DFT results

LaAu(CO3)2 [C2/c] | HSE06 hybrid DFT | electronic permittivity 3.01 | refractive index 1.74 | birefringence 0.145 | reflectance below the gap 0.072 | electronic polarisability 13.9 Å³ per formula unit
orthorhombic Bi2SiO5 [Cmc21, #36], conduction electrons | r2SCAN + spin-orbit coupling | highest power factor over relaxation time (300 K) 5.3 ×10¹⁰ W/(m K² s) | highest power factor over relaxation time (600 K) 13 ×10¹⁰ W/(m K² s) | highest power factor over relaxation time (900 K) 19 ×10¹⁰ W/(m K² s)
CaSO4 [P6222] | r2SCAN meta-GGA | formation energy -2.4 eV per atom; vs experiment: formation enthalpy -335.52 kcal/mol (soluble form β, 298 K)
Ag4HgGe2S7 [Cc], Hg 4f core level, reference: mercury, in space group 166 | r2SCAN meta-GGA | binding energy from the valence band top 99.80 eV | binding energy shift -0.10 eV | initial state part of the shift -0.76 eV | screening part of the shift 0.66 eV